First-principles data

According to r²SCAN, a neutral Sn vacancy (site 3 of 3) in Sn3Ge4 (P-1) (28-atom cell) has a density of electronic states g(E) within roughly 0.4 eV on either side of the Fermi level of 0.228 states/eV per atom.
According to HSE06, a neutral vacancy on the oxygen sublattice (V_O) in Ra₂YMoO₆ (radium yttrium molybdenum oxide) (Fm3̄m) (30-atom simulation cell) has a density of electronic states g(E) within roughly 0.4 eV on either side of the Fermi level of 0.411 states/eV per atom.
According to HSE12s, Re substituting for In in Bi2Te3-type In2Te3 (R-3m) (1 in 14) has a density of electronic states g(E) within roughly 0.4 eV on either side of the Fermi level of 0.217 states/eV per atom.
At the LDA level, the Mn-Fe-Pt compound MnFe₃Pt (Fmm2) (remark: doubtful: the cells may differ in a second way, such as a distortion that only some of them made, so their differences needn't come from the stated change) shows a density of electronic states g(E) within roughly 0.4 eV on either side of the Fermi level of 1.167 states/eV per atom, a spin polarisation near the Fermi level of -5.38 % and a max. atomic spin moment ms of 2.753 Bohr magnetons.
At the LDA level, zirconium substituting for gold (Zr_Au) in B11 TiAu (P4/nmm) (1/16 substitution) shows a density of electronic states g(E) within roughly 0.4 eV on either side of the Fermi level of 0.770 states/eV per atom.
At the SG4 level, the Mg-Pd-Sn compound Mg₂Pd₃Sn (C2/m) shows a density of electronic states g(E) within roughly 0.4 eV on either side of the Fermi level of 0.366 states/eV per atom.
At the HSE06 level, Nb₂CuC MAX phase shows a density of electronic states g(E) within roughly 0.4 eV on either side of the Fermi level of 0.513 states/eV per atom.
At the HSE06 level, YCo₂P₂ (yttrium cobalt phosphide) (P4/nmm) (remark: doubtful: the cells may be in different spin or electronic states, so their differences needn't come from the stated change) shows a density of electronic states g(E) within roughly 0.4 eV on either side of the Fermi level of 0.325 states/eV per atom, a spin polarisation near the Fermi level of -10.07 % and a max. atomic spin moment ms of 1.109 Bohr magnetons.